Simulation summary

hafnium tin sulfide (HfSn3S8) [Cm, #8] by PBE+D3(BJ) => mean nearest-neighbour (NN) distance of sulfur for a coordination number of 3 2.574 Å
HfZrS2Te2 [Pm] by PBE+D3(BJ) => mean nearest-neighbour (NN) distance of sulfur for a coordination number of 3 2.536 Å
zirconium tin sulfide (ZrSnS4) [C2/m, #12] by r2SCAN+D3(BJ) => mean nearest-neighbour (NN) distance of sulfur for a coordination number of 3 2.574 Å